Calculated properties

harmonic transition-state theory on RPBE//rev-vdW-DF2 predicts that SiCl2I2* dissociation to SiCl2I* + I* on the CoSi2(110) surface exposing both Co and Si has a log10 of the forward rate coefficient in s⁻¹ at 200 °C of 9.2, a log10 of the forward rate coefficient in s⁻¹ at 300 °C of 9.9, a log10 of the forward rate coefficient in s⁻¹ at 400 °C of 10.4, a log₁₀(k_−1/s⁻¹), reverse step, per site with θ = 1 for each reacting adsorbate, T = 300 °C of -1.3 and a reactive sticking coefficient at 300 °C (log10) of -8.6.
DFT-HSE06 predicts that a Ge dangling bond (backed by two Si and one Ge) with N in place of the Ge near the interface of SiO2 on relaxed Si0.75Ge0.25(001) (0.9 Å into the Si0.75Ge0.25 from interface 1) (remark: one site in one model) has a net magnetic moment (spin only) in charge state -2 of 0.00 μ_B, a shortest bond length of the N atom, to Si, charge state -2 of 1.634 Å and a net atomic charge on the N atom from IAO population analysis, charge state -2 of -1.16 e.